{"compound": "CH3OH dissociation into CH3 and OH on the Si-terminated (011) surface of PtSi (lattice axes b < a < c)", "method": "rev-vdW-DF2", "C-O bond length in the transition state (breaking bond) [Å]": 2.08, "rigid-slab imaginary frequency at the first-order saddle point, given as a positive number [cm^-1]": 386, "Bader charge on the adsorbate in the transition state (net) [e]": -0.43, "ZPE correction to Ea,fwd [eV]": -0.15}
{"compound": "gas-phase electron-impact dissociative ionization e + IrI(CO)3 → Ir(CO)3⁺ + I + 2e", "method": "CCSD(T)//ωB97X-D3(BJ)", "remark": "not checked against measurements", "0 K thermochemical threshold energy [eV]": 10.61}
{"compound": "the gas-phase ion-pair formation e⁻ + GeH2Ph → GeHPh⁺ + H⁻ + e⁻", "method": "CCSD(T)//ωB97X-D3(BJ)", "remark": "not checked against measurements", "0 K thermochemical threshold energy [eV]": 9.67}
{"compound": "the reaction Ti(CH3NCH2)(N(CH3)2)Cl2* → Ti(N(CH3)2)Cl2* + CH3NCH2* on Al-terminated γ-TiAl(110)", "method": "harmonic transition-state theory on RPBE//rev-vdW-DF2", "log10 of the rate constant of the forward reaction in s⁻¹ at 200 °C": 8.4, "log10 of the rate constant of the forward reaction in s⁻¹ at 300 °C": 9.4, "log10 of the rate constant of the forward reaction in s⁻¹ at 400 °C": 10.1, "log10 of the reverse rate constant in s⁻¹ at 300 °C, per site at unit coverages": 8.2}